| formula | system | theory | remark | Bader charge of the attacked La [e] | Bader charge of the leaving O [e] |
|---|---|---|---|---|---|
| amorphous LaAlO3 | reaction La-O + HF → La-F + H-O of one molecule with one La-O bond, at one 2.53 Å bond picked for a low transition state, with the attacked La bonded to 6 O, and the leaving O to 1 Al and 3 La at angles of 96°, 98° and 174° to the bond, before the molecule comes | r²SCAN+rVV10 | a learned potential made the glass | 2.14 | -1.53 |